Simulation summary

1. free-standing wurtzite (P6_3mc) ZnO(11-20) slab with 10 cation layers, with 1 × (O replaced by 2 Cl) on each face per 29 Å² cell: r²SCAN+rVV10 (remark: not checked against measurements) surface energy (mean of both faces, relative to the crystal and free HCl and H2O at 0 K) 0.2 J/m², energy relative to the bulk wurtzite (P63mc) phase and free HCl and H2O at 0 K 36.6 meV per cation, energy change from the bare film (per O replaced by 2 Cl, taking up HCl and giving off H2O, negative if favorable) -2.085 eV, magnitude of the difference between its faces' vacuum levels 0.01 eV, change in ionisation energy from the bare film (from the bulk band edge, mean of both faces) 0.28 eV
2. Co(100) (Fm-3m), unreconstructed: r²SCAN+rVV10 on rescaled PBEsol geometries (remark: not checked against measurements) surface energy 2.8 J/m²; vs lab value: Co (Fm-3m): mean surface energy 2.282 J/m² (high temperature, near melting point)
3. substrate-free Hf0.5Zr0.5O2 film 5 cation layers thick, cut parallel to the (111) plane of the non-polar Pbcn crystal, indexed on a 4.9 × 5.7 × 5.2 Å cell, Hf and Zr in alternate planes, with 2 H2O taken up on each face per 48 Å² cell: LDA on r²SCAN+rVV10 geometries (remark: the same calculation in r2SCAN+rVV10 missed its lab check; it may have no barrier to the lower form; only metastable) surface energy (mean of both faces, relative to the crystal and free H2O at 0 K) 0.1 J/m²
4. a free-standing (111) film of 5 cation layers cut from cubic P-43m ZrO2, at -4.5% biaxial strain, bare, held to its symmetry: PBEsol on r²SCAN+rVV10 geometries (remark: not checked against measurements; keeps its phase only while its symmetry is held) surface energy (mean of both faces, relative to the equally strained crystal) 0.8 J/m², energy relative to the bulk monoclinic (P21/c) phase without strain 383.0 meV per cation, vacuum level at the polarization's positive face minus that at its negative face 0.34 eV
5. free-standing (0001) film of 4 cation layers cut from hexagonal (P-3m1) La2O3, indexed on a 3.9 × 3.9 × 6.1 Å cell, 2×2 cell, with 3 × (O replaced by NH) on each face per 53 Å² cell: r²SCAN on r²SCAN+rVV10 geometries (remark: not checked against measurements) surface energy (mean of both faces, relative to the crystal and free NH3 and H2O at 0 K) 2.4 J/m², energy relative to the bulk hexagonal (P-3m1) phase and free NH3 and H2O at 0 K 981.5 meV per cation, energy change from the bare film (per O replaced by NH, taking up NH3 and giving off H2O, negative if favorable) 1.738 eV
6. a free-standing (100) film of 6 cation layers cut from antipolar orthorhombic (Pbca) HfO2, indexed on a 10.0 × 5.2 × 5.0 Å cell, at -1.5% biaxial strain, bare: r²SCAN on r²SCAN+rVV10 geometries (remark: not checked against measurements; it may have no barrier to the lower form; only metastable) surface energy (mean of both faces, relative to the equally strained crystal) 2.2 J/m², energy relative to the bulk monoclinic (P21/c) phase without strain 652.6 meV per cation, magnitude of the difference between its faces' vacuum levels 0.35 eV
7. NiSi2(597), fluorite structure, unreconstructed, terrace ending in a whole Si-Ni-Si layer, vicinal to (111), third lowest-energy edge termination in PBEsol at midway chemical potentials, whose least coordinated atom is Ni with 4 neighbours, with 1 fewer Si atom per period than the crystal and its terraces would have: LDA on rescaled PBEsol geometries (remark: not checked against measurements) surface energy (chemical potentials midway between the pure elements' limits) 1.5 J/m²